Computed values

Calculations on a Zn atom (bonded to 4 O; 3.60 Å from the defect) at an O vacancy (charge +2; the missing O was bonded to 3 In and 1 Ga; nearest metals In at 2.0 Å, Ga at 2.2 Å, In at 2.4 Å, In at 2.8 Å and Zn at 3.5 Å) in low-density amorphous InGaZnO4 (4.75 g/cm³) with LAK on r²SCAN geometries (remark: such values missed their lab check; a learned potential made the glass; the sign means little, as η is near 1) yield a C_Q (e²qQ/h) of ⁶⁷Zn of -25.6 MHz.